According to PBEsol on HSE06 geometries, interstitial H (charge -1; 0.6 Å into the amorphous SiO2 from the interface; nearest its centre are H at 0.0 Å, Si at 1.5 Å and O at 2.3 Å) in a stack of SiO$_{2}$/Si(111) (remark: atoms' shifts narrowly missed their lab check; one small model of the interface; a lower structure may be missing) has an initial-state shift in the 2p binding energy of one silicon atom caused by the defect centered 1.5 Å away of -0.84 eV, an initial-state shift in the 1s binding energy of one oxygen atom caused by the defect centered 2.3 Å away of -0.97 eV, an initial-state shift in the 1s binding energy of one oxygen atom caused by the defect centered 2.7 Å away of -0.40 eV, an initial-state shift in the 2p binding energy of one silicon atom caused by the defect centered 2.7 Å away of -0.68 eV, an initial-state shift in the 2p binding energy of one silicon atom caused by the defect centered 2.9 Å away of -0.57 eV and an initial-state shift in the 2p binding energy of one silicon atom caused by the defect centered 3.0 Å away of -0.46 eV.